intermetallic Fe2Be3Zn in R-3m, No. 166 / PBE / magnetic moment 0.68 μB per atom
TlAsS2 in R-3, No. 148 / r²SCAN+rVV10 / ρ 5.29 g/cm3 / E_compound − E_competing phases 42 meV atom⁻¹ / cohesive energy E_c 3.18 eV per atom [measured: TlAsS2 (lorandite, P21/c): density 5.53 g/cm³ (specific gravity of mineral)]
MoTeO6 in P-1 / r2SCAN / computed E_g^dir 2.13 eV
Na3SCl in R3c / r²SCAN+rVV10 / heat of formation -1.53 eV per atom
NiYbGeF in P4/nmm, No. 129 / r2SCAN / mean atomic volume 15.4 Å³/atom
tin tungstate in P2_1/c, No. 14 / r²SCAN+rVV10 / heat of formation -2.01 eV per atom [measured: SnWO4 (phase not stated): formation enthalpy -1163 kJ/mol (298 K)]
cubic BaTiO3 in Pm-3m / r²SCAN+rVV10 / magnetic moment 0.00 μB per atom
manganese chromium oxide MnCrO3 in P-1, No. 2 / r²SCAN+U / heat of formation -2.17 eV per atom
RaIF in P4/nmm, No. 129 / r2SCAN / mean atomic volume 31.4 Å³/atom
Ce2RuN3 in Immm / r2SCAN / ρ 8.43 g/cm3 / E_compound − E_competing phases -81 meV atom⁻¹ / cohesive energy E_c 6.08 eV per atom / N(E_F) 0.58 per eV per atom
defect chalcopyrite Al2HgTe4 / HSE06 with spin-orbit coupling / computed E_gap 1.66 eV
barium lead oxide BaPbO2 in Fdd2, No. 43 / r2SCAN / ρ 7.81 g/cm3 / cohesive energy E_c 4.63 eV per atom
Er2OS2 in P21/c / r2SCAN (remark: 4f moments left out) / magnetic moment 0.00 μB per atom
strontium nickel phosphide SrNi9P5 in P6_3/mmc, No. 194 / r2SCAN / mean atomic volume 12.9 Å³/atom
intermetallic PdPt3 in Pm-3m, No. 221 / PBEsol with the coupling to phonons / electronic specific heat coefficient γ 26.18 mJ/(mol K²)
sodium lutetium tungsten oxide Na5LuW4O16 in C2/m, No. 12 / r2SCAN / static ε_r 6.6
silver iron gallium telluride AgFe2GaTe4 in I-42m, No. 121 / HSE06 / computed E_g^dir 2.00 eV
cesium palladium antimonide Cs2PdSb2 in Cmcm, No. 63, temperature: 300 / r²SCAN+rVV10 / r2SCAN BTE 4ph share of heat-carrying phonon scattering at T = 300 K 25 % / phonon mean free path at 50% cumulative lattice thermal conductivity at 300 K (BTE, r2SCAN) 3.9 nm
scandium gallium oxide Sc3Ga5O12 in P2_1, No. 4 / r2SCAN / m_e* 0.41 m₀
lithium strontium iodide Li3Sr2I7 in C2/m, No. 12 / r²SCAN+rVV10 / magnetic moment 0.00 μB per atom
potassium lanthanum oxide KLaO2 in R-3m, No. 166 / r2SCAN / electron DOS mass 1.88 m₀ / effective electron mass m_n* in the direction of lowest mass 0.69 m₀ / heaviest principal electron mass 0.96 m₀ / energy separation to the next conduction band at the CBM 1.68 eV / hole DOS mass 11.70 m₀ / hole effective mass in the lightest direction 2.38 m₀
TaNbS in P4/nmm / r2SCAN / rms Fermi velocity 3.48 10⁵ m/s
cubic zinc telluride / r2SCAN / heat of formation -0.57 eV per atom [measured: formation enthalpy -0.6177 eV/atom (zincblende, 298 K)]
barium lead titanium oxide BaPbTi2O6 in I4mm, No. 107, without spin polarization / r2SCAN / ρ 6.84 g/cm3 / cohesive energy E_c 6.10 eV per atom